{"compound": "o-HfO2", "space_group": "#29", "system": "Al incorporated on the Hf sublattice complexed with H at an interstitial site, charge -1, spin 1/2, about C1 symmetry, nucleus: O with 1 H at 0.98 Å, 1 Al at 1.95 Å and 2 Hf at 2.37 to 2.40 Å, 2.37 Å from the atom with the most spin", "method": "HSE06 hybrid DFT", "remark": "this charge is never the stable one; the electron may be partly the host's own", "¹⁷O Fermi contact term [MHz]": -38.4, "electron–nuclear dipolar coupling constant T for ¹⁷O (A∥ = A_iso + 2T) [MHz]": -1.10, "¹⁷O quadrupole coupling constant [MHz]": -4.88, "quadrupolar asymmetry parameter ηQ": 0.77, "Voronoi spin population of the atom [electrons]": 0.057, "net s-electron spin within the atom's projector augmented-wave sphere [electrons]": 0.004}
{"compound": "monoclinic ZrO2", "system": "Ge incorporated on the Zr sublattice complexed with Hf incorporated on the Zr sublattice, charge -1, spin 1/2, about C1 symmetry, nucleus: O with 3 Zr at 2.09 to 2.17 Å, 2.58 Å from the atom with the most spin", "method": "r2SCAN on HSE06 geometries", "remark": "this charge is never the stable one; in a test radical the isotropic part was over 25% off the all-electron value", "¹⁷O Fermi contact term [MHz]": -59.4, "electron–nuclear dipolar coupling constant T for ¹⁷O (A∥ = A_iso + 2T) [MHz]": -9.47}
{"compound": "α-Al2O3", "space_group": "R-3c", "system": "Be on Al's site, charge +2, spin 3/2, about C3 symmetry, nucleus: O with 1 Be at 1.58 Å and 3 Al at 1.88 to 2.05 Å, 2.76 Å from the atom with the most spin, mean of 3 alike", "method": "r2SCAN on HSE06 geometries", "remark": "in a test radical the isotropic part was over 25% off the all-electron value", "¹⁷O Fermi contact term [MHz]": -1.99, "electron–nuclear dipolar coupling constant T for ¹⁷O (A∥ = A_iso + 2T) [MHz]": -2.29}